DFT results

At the DFT-r2SCAN level, Ga2 Se4 Sr1 (space group Cccm) shows a valence band edge slope dE_v/dT at room temperature with fixed lattice parameters of 0.33 meV/K, a fixed-lattice zero-point renormalisation of the valence band edge of 56 meV and a VBM renormalization at room temperature without thermal expansion of 127 meV. According to DFT-r2SCAN, Ba2 Hf1 O6 Pd1 (space group Fm-3m) has a valence band edge slope dE_v/dT at room temperature with fixed lattice parameters of 0.23 meV/K, a fixed-lattice zero-point renormalisation of the valence band edge of 182 meV and a VBM renormalization at room temperature without thermal expansion of 223 meV. According to DFT-r2SCAN, Ba1 Cu2 O2 (space group I4₁/amd) has a temperature coefficient of the conduction band edge at room temperature (fixed lattice) of 0.03 meV/K, a zero-point shift ΔE_CBM excluding lattice expansion of -38 meV and a phonon-induced CBM shift at room temperature in a fixed cell of -22 meV. At the DFT-r2SCAN level, β-Lu₂Si₂O₇ shows a temperature coefficient of the conduction band edge at room temperature (fixed lattice) of -0.33 meV/K, a zero-point shift ΔE_CBM excluding lattice expansion of -202 meV and a phonon-induced CBM shift at room temperature in a fixed cell of -255 meV. At the DFT-r2SCAN level, Ba1 P4 Te2 (space group Pnma) shows a temperature coefficient of the conduction band edge at room temperature (fixed lattice) of -0.30 meV/K, a zero-point shift ΔE_CBM excluding lattice expansion of -50 meV and a phonon-induced CBM shift at room temperature in a fixed cell of -115 meV. According to DFT-r2SCAN, 1T-HfSe2 (space group P-3m1) has a valence band edge slope dE_v/dT at room temperature with fixed lattice parameters of 0.03 meV/K, a fixed-lattice zero-point renormalisation of the valence band edge of 26 meV and a VBM renormalization at room temperature without thermal expansion of 25 meV. According to DFT-r2SCAN, ordered Ga₁.₅Al₀.₅O₃ (space group P-1) has a temperature coefficient of the conduction band edge at room temperature (fixed lattice) of -0.24 meV/K, a zero-point shift ΔE_CBM excluding lattice expansion of -162 meV and a phonon-induced CBM shift at room temperature in a fixed cell of -198 meV. At the DFT-r2SCAN level, BaSi6ON8 (space group Imm2) shows a temperature coefficient of the conduction band edge at room temperature (fixed lattice) of -0.33 meV/K, a zero-point shift ΔE_CBM excluding lattice expansion of -206 meV and a phonon-induced CBM shift at room temperature in a fixed cell of -268 meV. At the DFT-r2SCAN level, tetragonal AgInS₂ shows a temperature coefficient of the conduction band edge at room temperature (fixed lattice) of -0.08 meV/K, a zero-point shift ΔE_CBM excluding lattice expansion of -28 meV and a phonon-induced CBM shift at room temperature in a fixed cell of -42 meV. According to DFT-r2SCAN, Ge1 In1 Te3 (space group P-31m) has a temperature coefficient of the conduction band edge at room temperature (fixed lattice) of -0.03 meV/K, a zero-point shift ΔE_CBM excluding lattice expansion of -12 meV and a phonon-induced CBM shift at room temperature in a fixed cell of -17 meV. At the DFT-r2SCAN level, zircon-type LuVO₄ (space group I4₁/amd) shows a temperature coefficient of the conduction band edge at room temperature (fixed lattice) of -0.21 meV/K, a zero-point shift ΔE_CBM excluding lattice expansion of -184 meV and a phonon-induced CBM shift at room temperature in a fixed cell of -218 meV. At the DFT-r2SCAN level, Sc2 Se3 (space group Fddd) shows a temperature coefficient of the conduction band edge at room temperature (fixed lattice) of -0.05 meV/K, a zero-point shift ΔE_CBM excluding lattice expansion of -35 meV and a phonon-induced CBM shift at room temperature in a fixed cell of -39 meV. At the DFT-r2SCAN level, Ca3 Mo1 O6 (space group R-3) shows a temperature coefficient of the conduction band edge at room temperature (fixed lattice) of -0.27 meV/K, a zero-point shift ΔE_CBM excluding lattice expansion of -304 meV and a phonon-induced CBM shift at room temperature in a fixed cell of -338 meV. According to DFT-r2SCAN, In2 S3 (space group Cc) has a temperature coefficient of the conduction band edge at room temperature (fixed lattice) of -0.36 meV/K, a zero-point shift ΔE_CBM excluding lattice expansion of -58 meV and a phonon-induced CBM shift at room temperature in a fixed cell of -138 meV. According to DFT-r2SCAN, rock salt MgS (space group Fm-3m) has a valence band edge slope dE_v/dT at room temperature with fixed lattice parameters of 0.31 meV/K, a fixed-lattice zero-point renormalisation of the valence band edge of 133 meV and a VBM renormalization at room temperature without thermal expansion of 183 meV. According to DFT-r2SCAN, double perovskite Sr₂ScSbO₆ (space group P2₁/c) has a temperature coefficient of the conduction band edge at room temperature (fixed lattice) of -0.35 meV/K, a zero-point shift ΔE_CBM excluding lattice expansion of -265 meV and a phonon-induced CBM shift at room temperature in a fixed cell of -319 meV. At the DFT-r2SCAN level, Ag1 Cd2 Ga1 S2 Se2 (space group Cm) shows a temperature coefficient of the conduction band edge at room temperature (fixed lattice) of -0.11 meV/K, a zero-point shift ΔE_CBM excluding lattice expansion of -28 meV and a phonon-induced CBM shift at room temperature in a fixed cell of -49 meV.